Simulation summary

At the DFT (r2SCAN) level, Zr₄IrZn₃ (#47) shows a volume-normalized absorption cross section of a small nanosphere in water (400–700 nm) of 15 μm²/μm³ and a volume-normalized absorption cross section of a small nanosphere in water (700–1350 nm) of 4.2 μm²/μm³.
At the DFT (r2SCAN) level, Ta₂Ru₃ (#139) shows a volume-normalized absorption cross section of a small nanosphere in water (400–700 nm) of 7.4 μm²/μm³ and a volume-normalized absorption cross section of a small nanosphere in water (700–1350 nm) of 3.3 μm²/μm³.
According to DFT (r2SCAN), PdPt2Sn4 (R-3m) has a volume-normalized absorption cross section of a small nanosphere in water (400–700 nm) of 14 μm²/μm³ and a volume-normalized absorption cross section of a small nanosphere in water (700–1350 nm) of 5.1 μm²/μm³.
At the r²SCAN+rVV10 level, NiInZrTe₃ (#11) shows a volume-normalized absorption cross section of a small nanosphere in water (400–700 nm) of 13 μm²/μm³ and a volume-normalized absorption cross section of a small nanosphere in water (700–1350 nm) of 4.8 μm²/μm³.
At the DFT (r2SCAN) level, Y₂PO (#59) shows a volume-normalized absorption cross section of a small nanosphere in water (400–700 nm) of 11 μm²/μm³ and a volume-normalized absorption cross section of a small nanosphere in water (700–1350 nm) of 10 μm²/μm³.
According to DFT (r2SCAN), YPtAl₄Ge₂ (#166) has a volume-normalized absorption cross section of a small nanosphere in water (400–700 nm) of 12 μm²/μm³ and a volume-normalized absorption cross section of a small nanosphere in water (700–1350 nm) of 5.1 μm²/μm³.
According to DFT (r2SCAN), Hf₆CO (#12) has a volume-normalized absorption cross section of a small nanosphere in water (400–700 nm) of 16 μm²/μm³ and a volume-normalized absorption cross section of a small nanosphere in water (700–1350 nm) of 5.4 μm²/μm³.
According to DFT (r2SCAN), Sc₅BSe₄ (#87) has a volume-normalized absorption cross section of a small nanosphere in water (400–700 nm) of 15 μm²/μm³ and a volume-normalized absorption cross section of a small nanosphere in water (700–1350 nm) of 12 μm²/μm³.
At the DFT (r2SCAN) level, Mo2Ga2Al7 (C2/m) shows a volume-normalized absorption cross section of a small nanosphere in water (400–700 nm) of 8.5 μm²/μm³ and a volume-normalized absorption cross section of a small nanosphere in water (700–1350 nm) of 3.8 μm²/μm³.
At the DFT (r2SCAN) level, ScRu₂Al₁₀ (#63) shows a volume-normalized absorption cross section of a small nanosphere in water (400–700 nm) of 10 μm²/μm³ and a volume-normalized absorption cross section of a small nanosphere in water (700–1350 nm) of 3.6 μm²/μm³.
At the DFT (r2SCAN) level, Ba₂AgIn (#123) shows a volume-normalized absorption cross section of a small nanosphere in water (400–700 nm) of 31 μm²/μm³ and a volume-normalized absorption cross section of a small nanosphere in water (700–1350 nm) of 8.0 μm²/μm³.
According to DFT (r2SCAN), B2 HfOs has a volume-normalized absorption cross section of a small nanosphere in water (400–700 nm) of 6.3 μm²/μm³ and a volume-normalized absorption cross section of a small nanosphere in water (700–1350 nm) of 3.1 μm²/μm³.
According to DFT (r2SCAN), Ca₂Cu₃ZnAs₄ (#115) has a volume-normalized absorption cross section of a small nanosphere in water (400–700 nm) of 12 μm²/μm³ and a volume-normalized absorption cross section of a small nanosphere in water (700–1350 nm) of 9.2 μm²/μm³.
According to DFT (r2SCAN), ScAl₂ (#65) has a volume-normalized absorption cross section of a small nanosphere in water (400–700 nm) of 14 μm²/μm³ and a volume-normalized absorption cross section of a small nanosphere in water (700–1350 nm) of 4.5 μm²/μm³.
At the DFT (r2SCAN) level, YRh₅SnP₂ (#123) shows a volume-normalized absorption cross section of a small nanosphere in water (400–700 nm) of 15 μm²/μm³ and a volume-normalized absorption cross section of a small nanosphere in water (700–1350 nm) of 2.2 μm²/μm³.
At the DFT (r2SCAN) level, BaCo₂AsP (#107) shows a volume-normalized absorption cross section of a small nanosphere in water (400–700 nm) of 21 μm²/μm³ and a volume-normalized absorption cross section of a small nanosphere in water (700–1350 nm) of 11 μm²/μm³.
According to DFT (r2SCAN), Hf₄Ru₅Sn (#123) has a volume-normalized absorption cross section of a small nanosphere in water (400–700 nm) of 9.5 μm²/μm³ and a volume-normalized absorption cross section of a small nanosphere in water (700–1350 nm) of 3.9 μm²/μm³.
At the DFT (r2SCAN) level, Y3In (Pm-3m) shows a volume-normalized absorption cross section of a small nanosphere in water (400–700 nm) of 26 μm²/μm³ and a volume-normalized absorption cross section of a small nanosphere in water (700–1350 nm) of 4.3 μm²/μm³.
According to DFT (r2SCAN), Ta2V3Si (R-3m) has a volume-normalized absorption cross section of a small nanosphere in water (400–700 nm) of 12 μm²/μm³ and a volume-normalized absorption cross section of a small nanosphere in water (700–1350 nm) of 4.6 μm²/μm³.
At the DFT (r2SCAN) level, SrPt₃Si₂ (#194) shows a volume-normalized absorption cross section of a small nanosphere in water (400–700 nm) of 24 μm²/μm³ and a volume-normalized absorption cross section of a small nanosphere in water (700–1350 nm) of 3.0 μm²/μm³.
At the r²SCAN+rVV10 level, SrCaPdAl (#160) shows a volume-normalized absorption cross section of a small nanosphere in water (400–700 nm) of 61 μm²/μm³ and a volume-normalized absorption cross section of a small nanosphere in water (700–1350 nm) of 7.7 μm²/μm³.
At the DFT (r2SCAN) level, Sc₂NiGe (#11) shows a volume-normalized absorption cross section of a small nanosphere in water (400–700 nm) of 18 μm²/μm³ and a volume-normalized absorption cross section of a small nanosphere in water (700–1350 nm) of 4.8 μm²/μm³.
At the DFT (r2SCAN) level, Pt₃In₇ (#229) shows a volume-normalized absorption cross section of a small nanosphere in water (400–700 nm) of 13 μm²/μm³ and a volume-normalized absorption cross section of a small nanosphere in water (700–1350 nm) of 4.6 μm²/μm³.
According to DFT (r2SCAN), BaMgZnGa (#160) has a volume-normalized absorption cross section of a small nanosphere in water (400–700 nm) of 17 μm²/μm³ and a volume-normalized absorption cross section of a small nanosphere in water (700–1350 nm) of 6.9 μm²/μm³.